Computed values

Compound  Method  Remark  Result
GaAs/In0.5Al0.125Ga0.375As0.5P0.5 interface, strained to GaAs (001)  HSE06 + SOC  -  conduction band offset of In0.5Al0.125Ga0.375As0.5P0.5 with respect to GaAs -0.0157 eV; valence band offset of GaAs with respect to In0.5Al0.125Ga0.375As0.5P0.5 0.176 eV; computed bandgap of GaAs 1.30 eV; computed bandgap of In0.5Al0.125Ga0.375As0.5P0.5 1.46 eV
AlAs/In0.125Ga0.875As interface, strained to AlP0.75Sb0.25 (001)  HSE06 + SOC  -  conduction band offset of In0.125Ga0.875As with respect to AlAs -0.218 eV; valence band offset of AlAs with respect to In0.125Ga0.875As -0.638 eV; computed bandgap of AlAs 1.95 eV; computed bandgap of In0.125Ga0.875As 1.10 eV
InAs0.75P0.25/In0.25Al0.75Sb interface, strained to InP0.625Sb0.375 (001)  HSE06 + SOC  -  conduction band offset of In0.25Al0.75Sb with respect to InAs0.75P0.25 1.30 eV; valence band offset of InAs0.75P0.25 with respect to In0.25Al0.75Sb -0.410 eV; computed bandgap of InAs0.75P0.25 0.402 eV; computed bandgap of In0.25Al0.75Sb 1.29 eV
β-AlGaO3/β-Al1.25Ga0.75O3 interface, strained to β-Ga2O3 (010)  a dielectric-dependent hybrid + SOC  -  conduction band offset of β-Al1.25Ga0.75O3 with respect to β-AlGaO3 0.187 eV; computed bandgap of β-AlGaO3 6.12 eV; computed bandgap of β-Al1.25Ga0.75O3 6.37 eV
AlP/Al0.5625Ga0.4375P on Al0.5Ga0.5P(001)  HSE06 + SOC  -  conduction band offset of Al0.5625Ga0.4375P with respect to AlP 0.271 eV; valence band offset of AlP with respect to Al0.5625Ga0.4375P -0.261 eV; computed bandgap of AlP 2.23 eV; computed bandgap of Al0.5625Ga0.4375P 2.24 eV
InP/In0.4375Ga0.5625P0.5Sb0.5 interface, strained to InP (001)  HSE06 + SOC  -  conduction band offset of In0.4375Ga0.5625P0.5Sb0.5 with respect to InP 0.247 eV; valence band offset of InP with respect to In0.4375Ga0.5625P0.5Sb0.5 -0.754 eV; computed bandgap of InP 1.38 eV; computed bandgap of In0.4375Ga0.5625P0.5Sb0.5 0.878 eV
AgSbO3/KNbO3 on SrTiO3(001)  a dielectric-dependent hybrid + SOC  this method failed a lab check: barrier for electrons  conduction band offset of KNbO3 with respect to AgSbO3 1.35 eV
Ge/Si0.5625Ge0.4375 interface, strained to Si (001)  HSE06 + SOC  -  conduction band offset of Si0.5625Ge0.4375 with respect to Ge -0.244 eV; valence band offset of Ge with respect to Si0.5625Ge0.4375 0.606 eV; computed bandgap of Ge 0.455 eV; computed bandgap of Si0.5625Ge0.4375 0.816 eV
GaAs0.875P0.125/In0.0625Ga0.9375As interface, strained to In0.0625Al0.9375As (001)  HSE06 + SOC  -  conduction band offset of In0.0625Ga0.9375As with respect to GaAs0.875P0.125 -0.135 eV; valence band offset of GaAs0.875P0.125 with respect to In0.0625Ga0.9375As -0.0189 eV; computed bandgap of GaAs0.875P0.125 1.29 eV; computed bandgap of In0.0625Ga0.9375As 1.14 eV
GaSb/GaAs0.25Sb0.75 on GaAs0.25Sb0.75(001)  HSE06 + SOC  -  conduction band offset of GaAs0.25Sb0.75 with respect to GaSb -0.309 eV; valence band offset of GaSb with respect to GaAs0.25Sb0.75 0.174 eV; computed bandgap of GaSb 0.679 eV; computed bandgap of GaAs0.25Sb0.75 0.544 eV
In0.4375Ga0.5625As/In0.125Al0.75Ga0.125As interface, strained to In0.125Al0.875As (001)  HSE06 + SOC  -  conduction band offset of In0.125Al0.75Ga0.125As with respect to In0.4375Ga0.5625As 0.660 eV; valence band offset of In0.4375Ga0.5625As with respect to In0.125Al0.75Ga0.125As 0.506 eV; computed bandgap of In0.4375Ga0.5625As 0.764 eV; computed bandgap of In0.125Al0.75Ga0.125As 1.93 eV
Al0.1875Ga0.8125N/In0.1875Al0.0625Ga0.75N interface, strained to Al0.1875Ga0.8125N (10−10)  HSE06 + SOC  -  conduction band offset of In0.1875Al0.0625Ga0.75N with respect to Al0.1875Ga0.8125N -0.601 eV; computed bandgap of Al0.1875Ga0.8125N 3.62 eV; computed bandgap of In0.1875Al0.0625Ga0.75N 2.74 eV
SrSnO3/KTaO3 interface, strained to BaTiO3 (001)  a dielectric-dependent hybrid + SOC  this method failed a lab check: barrier for electrons  conduction band offset of KTaO3 with respect to SrSnO3 -0.310 eV
In0.875Ga0.125As/In0.625Al0.1875Ga0.1875As0.875P0.125 interface, strained to GaSb (001)  HSE06 + SOC  -  conduction band offset of In0.625Al0.1875Ga0.1875As0.875P0.125 with respect to In0.875Ga0.125As 0.305 eV; valence band offset of In0.875Ga0.125As with respect to In0.625Al0.1875Ga0.1875As0.875P0.125 0.0268 eV; computed bandgap of In0.875Ga0.125As 0.218 eV; computed bandgap of In0.625Al0.1875Ga0.1875As0.875P0.125 0.550 eV
Al0.125Ga0.875As/Al0.625Ga0.375As0.1875P0.8125 interface, strained to GaAs (001)  HSE06 + SOC  -  conduction band offset of Al0.625Ga0.375As0.1875P0.8125 with respect to Al0.125Ga0.875As -0.167 eV; valence band offset of Al0.125Ga0.875As with respect to Al0.625Ga0.375As0.1875P0.8125 0.548 eV; computed bandgap of Al0.125Ga0.875As 1.44 eV; computed bandgap of Al0.625Ga0.375As0.1875P0.8125 1.82 eV
In0.125Ga0.875As0.875P0.125/In0.0625Ga0.9375As0.4375P0.5625 interface, strained to In0.0625Al0.9375As (001)  HSE06 + SOC  -  conduction band offset of In0.0625Ga0.9375As0.4375P0.5625 with respect to In0.125Ga0.875As0.875P0.125 0.301 eV; valence band offset of In0.125Ga0.875As0.875P0.125 with respect to In0.0625Ga0.9375As0.4375P0.5625 0.108 eV; computed bandgap of In0.125Ga0.875As0.875P0.125 1.17 eV; computed bandgap of In0.0625Ga0.9375As0.4375P0.5625 1.58 eV